Relaxed structures from a DFT study of the ligand transfer F* + SnCl4 → Cl* + SnFCl3, which hands Cl to a top Sc atom (originally bonded to 5 F) on ScF3(100) at its fivefold site

They can include metastable forms and reference structures, such as a clean host or a free molecule. Learned potentials proposed many of the starting structures, and made any amorphous part.

A slab (Cl4F90Sc30Sn), relaxed in r2SCAN+rVV10 with the first 35 atoms held:
125
Lattice="12.7155 0 0 0 12.7155 0 0 0 27.5" pbc="T T F"
F 8.837 1.39 6.002
F 1.21 3.934 6.002
F 6.298 6.477 6
F 11.379 9.02 6.001
F 3.749 11.561 6.002
Sc 8.912 1.263 7.825
Sc 1.282 3.806 7.824
Sc 6.368 6.349 7.822
Sc 11.455 8.892 7.823
Sc 3.825 11.435 7.824
F 10.866 0.598 7.906
F 0.639 1.844 7.917
F 3.237 3.141 7.907
F 5.725 4.387 7.915
F 8.323 5.684 7.906
F 10.812 6.931 7.918
F 0.694 8.227 7.902
F 3.183 9.474 7.919
F 5.78 10.771 7.904
F 8.268 12.017 7.918
F 4.487 0.663 8.087
F 6.963 1.904 8.101
F 9.573 3.205 8.089
F 12.049 4.447 8.099
F 1.943 5.748 8.091
F 4.419 6.989 8.096
F 7.029 8.292 8.088
F 9.506 9.533 8.1
F 12.117 10.835 8.087
F 1.877 12.076 8.102
Sc 0.005 0.001 8.293
Sc 5.091 2.544 8.293
Sc 10.177 5.087 8.293
Sc 2.548 7.63 8.292
Sc 7.634 10.173 8.293
F 8.914 1.163 10.017
F 1.265 3.708 9.999
F 6.402 6.26 9.974
F 11.524 8.743 9.977
F 3.917 11.362 10.014
F 12.681 0.18 10.194
F 5.114 2.589 10.201
F 10.159 5.254 10.209
F 2.466 7.752 10.207
F 7.503 10.372 10.196
Sc 6.355 6.358 11.93
Sc 11.447 8.908 11.928
F 9.513 9.503 11.895
F 12.054 10.824 11.863
Sc 8.921 1.282 12
F 3.197 3.194 12.001
F 9.478 3.228 11.955
Sc 1.273 3.806 11.98
F 1.844 5.747 11.953
F 6.922 8.297 11.952
Sc 3.814 11.418 11.99
F 1.892 12.048 11.966
F 10.84 0.658 12.109
F 5.793 4.432 12.112
F 12.056 4.401 12.132
F 4.423 6.924 12.058
F 3.242 9.488 12.132
F 4.434 0.633 12.151
F 0.675 1.883 12.236
F 6.979 1.853 12.185
Sc 5.084 2.541 12.22
F 8.275 5.805 12.151
F 0.636 8.323 12.249
Sc 7.635 10.174 12.208
Sc 0.007 12.701 12.221
Sc 10.168 5.098 12.269
F 10.856 7.006 12.251
Sc 2.529 7.608 12.274
F 5.741 10.848 12.306
F 8.31 12.067 12.268
F 9.141 1.454 14.022
F 1.467 4.007 14.019
F 6.329 6.427 14.036
F 11.325 9.199 14.015
F 3.529 11.39 14.026
F 7.831 9.785 14.142
F 4.891 2.788 14.163
F 10.09 5.041 14.221
F 2.557 7.488 14.234
F 12.624 12.272 14.166
F 0.685 1.8 15.081
F 7.009 1.959 15.595
F 5.676 10.705 15.647
F 8.343 12.054 15.57
F 4.417 0.586 15.745
Sc 11.426 9.027 15.931
Sc 8.873 1.279 15.986
Sc 1.236 3.601 15.951
Sc 6.347 6.358 15.959
Sc 3.797 11.383 15.974
Sc 0.055 0.164 16.093
Sc 5.113 2.463 16.12
F 12.095 4.337 16.052
F 10.791 7.138 16.066
F 0.549 8.312 16.131
Sc 7.605 10.232 16.082
F 10.812 0.649 16.208
F 8.21 5.765 16.225
F 3.165 9.502 16.183
F 3.182 3.064 16.329
F 9.478 3.162 16.308
F 5.747 4.442 16.319
Sc 10.2 5.106 16.338
F 1.852 5.525 16.298
F 4.474 6.919 16.27
F 1.907 12.075 16.291
Sc 2.474 7.515 16.369
F 6.96 8.264 16.356
F 9.537 9.611 16.414
F 12.081 10.891 16.43
F 7.169 11.24 17.723
F 5.694 1.567 17.792
F 8.182 0.891 17.923
Cl 0.584 1.899 17.861
F 10.29 5.275 18.156
F 2.454 7.626 18.193
Cl 4.442 11.728 18.59
Sn 6.617 0.112 19.032
Cl 7.777 11.459 20.515
Cl 6.193 1.763 20.61

A slab (Cl4F90Sc30Sn), relaxed in r2SCAN+rVV10 with the first 35 atoms held:
125
Lattice="12.7155 0 0 0 12.7155 0 0 0 27.5" pbc="T T F"
F 8.837 1.39 6.002
F 1.21 3.934 6.002
F 6.298 6.477 6
F 11.379 9.02 6.001
F 3.749 11.561 6.002
Sc 8.912 1.263 7.825
Sc 1.282 3.806 7.824
Sc 6.368 6.349 7.822
Sc 11.455 8.892 7.823
Sc 3.825 11.435 7.824
F 10.866 0.598 7.906
F 0.639 1.844 7.917
F 3.237 3.141 7.907
F 5.725 4.387 7.915
F 8.323 5.684 7.906
F 10.812 6.931 7.918
F 0.694 8.227 7.902
F 3.183 9.474 7.919
F 5.78 10.771 7.904
F 8.268 12.017 7.918
F 4.487 0.663 8.087
F 6.963 1.904 8.101
F 9.573 3.205 8.089
F 12.049 4.447 8.099
F 1.943 5.748 8.091
F 4.419 6.989 8.096
F 7.029 8.292 8.088
F 9.506 9.533 8.1
F 12.117 10.835 8.087
F 1.877 12.076 8.102
Sc 0.005 0.001 8.293
Sc 5.091 2.544 8.293
Sc 10.177 5.087 8.293
Sc 2.548 7.63 8.292
Sc 7.634 10.173 8.293
F 8.904 1.162 10.01
F 1.277 3.723 9.977
F 6.416 6.254 9.976
F 11.541 8.775 9.975
F 3.917 11.379 10.005
F 12.679 0.124 10.204
F 5.103 2.596 10.205
F 10.142 5.239 10.21
F 2.45 7.708 10.209
F 7.508 10.372 10.195
F 9.472 3.224 11.949
Sc 1.273 3.803 11.934
Sc 6.36 6.36 11.932
F 6.919 8.297 11.94
Sc 11.443 8.895 11.928
F 9.511 9.493 11.876
Sc 8.919 1.275 11.994
F 3.199 3.222 11.997
F 4.423 6.915 12.044
F 12.048 10.815 12.018
Sc 3.815 11.429 11.982
F 1.89 12.041 11.98
F 10.839 0.665 12.094
F 5.808 4.433 12.112
F 12.064 4.395 12.101
F 1.844 5.737 12.051
F 3.247 9.493 12.09
F 4.419 0.652 12.156
F 6.97 1.846 12.184
F 0.688 1.893 12.212
Sc 5.086 2.55 12.23
F 8.281 5.806 12.197
F 10.864 6.982 12.209
F 0.638 8.315 12.244
Sc 7.636 10.172 12.208
Sc 10.168 5.083 12.276
Sc 2.538 7.622 12.276
F 5.746 10.859 12.281
F 8.318 12.06 12.267
Sc 0.007 12.706 12.27
F 9.113 1.459 14.007
F 1.411 3.853 14.016
F 6.309 6.446 14.036
F 11.255 9.057 14.002
F 3.58 11.385 14.011
F 7.817 9.765 14.139
F 4.856 2.844 14.171
F 10.18 4.986 14.232
F 2.606 7.576 14.234
F 0.006 12.605 14.231
F 8.318 12.041 15.542
F 7.005 1.993 15.584
F 5.689 10.735 15.643
F 4.407 0.657 15.715
Sc 1.322 3.792 15.935
Sc 11.386 8.917 15.915
Sc 8.868 1.25 15.975
Sc 6.355 6.381 15.96
Sc 3.815 11.455 15.966
F 0.682 1.918 16.056
Sc 5.133 2.505 16.131
F 10.778 7.04 16.094
F 0.544 8.274 16.099
Sc 7.601 10.23 16.086
F 10.761 0.614 16.161
F 12.169 4.409 16.214
F 1.936 5.656 16.212
F 8.216 5.746 16.184
F 3.202 9.57 16.223
F 1.933 12.059 16.212
F 9.496 3.128 16.309
F 5.744 4.478 16.338
F 4.496 6.976 16.29
F 12.037 10.758 16.261
F 3.192 3.155 16.427
Sc 10.186 5.053 16.37
Sc 2.516 7.644 16.375
F 6.968 8.267 16.373
F 9.516 9.55 16.401
Sc 12.704 12.711 16.359
F 7.177 11.23 17.73
F 5.694 1.593 17.786
F 8.167 0.88 17.906
F 10.214 5.228 18.188
F 2.417 7.631 18.199
Cl 4.439 11.779 18.574
Cl 0.018 0.15 18.663
Sn 6.621 0.118 19.039
Cl 7.731 11.446 20.535
Cl 6.234 1.799 20.594
